(010) facet of beta-phase Ga2O3 hydroxylated to 5.8 terminal and 5.8 bridging OH sites per nm², band of the O-H stretch of hydrogen-bonded OH bonded to two Ga (the 3rd highest in wavenumber of 4 such; 2 modes per cell), computational cell 1.4 nm² in area by DFT-PBEsol (remark: not checked against measurements; rough, from few k-points) → infrared intensity per cell, sum of the two in-plane polarizations 3200 km/mol
a-InGaZnO4 cooled at a rate of 270 × 10¹² K/s, In atom (neighbours O at 2.10, 2.13, 2.14, 2.15 and 2.17 Å; nearest metal In at 3.19 Å), no defects, quench #1 by DFT-r2SCAN (remark: not checked against measurements; a learned potential made the glass) → initial-state indium 1s core-electron binding energy minus its mean value in the film without defects -0.04 eV